{"compound": "gray As", "method": "PBEsol", "highest zone-centre vibration of the computed cell [cm⁻¹]": 234.0}
{"compound": "MgMnTe2", "space_group": "#115", "system": "+1.2% uniaxial deformation along [001]", "method": "PBE", "highest zone-centre vibration of the computed cell [cm⁻¹]": 251.8, "largest spin moment on one atom [μB]": 4.171, "energy relative to the unstrained cell [meV/atom]": 0.312, "uniaxial stress, positive in tension [GPa]": 0.259}
{"compound": "In2MnPbTe4", "space_group": "#121", "method": "PET-OMat-S (machine-learned potential)", "highest zone-centre vibration of the computed cell [cm⁻¹]": 164.3}
{"compound": "In2TeS", "space_group": "P21/m", "method": "PET-OMat-S (machine-learned potential)", "remark": "doubtful", "highest zone-centre vibration of the computed cell [cm⁻¹]": 285.0, "energy relative to the Fmmm order [meV/atom]": -2.175}
{"compound": "Ga3ScO6", "space_group": "#148", "system": "R-3 atomic arrangement with 50% mixed pairs", "method": "PBE", "highest zone-centre vibration of the computed cell [cm⁻¹]": 666.5, "energy relative to the R3 order [meV/atom]": 3.353}
{"compound": "CaPbHfTiO6", "space_group": "#112", "method": "MACE-MPA-0 (machine-learned potential)", "highest zone-centre vibration of the computed cell [cm⁻¹]": 823.1, "energy relative to the I-4 order [meV/atom]": 9.529}
{"compound": "SnS", "space_group": "Imm2", "system": "+1.2% biaxial strain in the (010) plane", "method": "rev-vdW-DF2", "highest zone-centre vibration of the computed cell [cm⁻¹]": 99.66, "energy relative to the unstrained cell [meV/atom]": 2.385, "mean in-plane stress, positive in tension [GPa]": 1.220}
{"compound": "CdO", "system": "free-standing 2D crystal, ε_biax = +1.2% in plane", "method": "PBE", "highest zone-centre vibration of the computed cell [cm⁻¹]": 429.4, "energy relative to the unstrained cell [meV/atom]": 4.614, "mean in-plane stress, positive in tension [N/m]": 1.384}